{"compound": "TiCo", "space_group": "Pm-3m", "system": "C bound to the Ti vacancy, C next to 2 Co and 4 Ti, one Co atom moved from its own site to a site of Ti", "method": "r2SCAN", "remark": "run without spin, though r2SCAN and PBEsol would make the crystal ferromagnetic", "shortest C-Co distance [Å]": 1.88, "shortest C-Ti distance [Å]": 2.05, "distance of C from the nearest ideal Co site (an occupied one) [Å]": 1.45, "distance of C from the nearest vacated Co site [Å]": 3.2}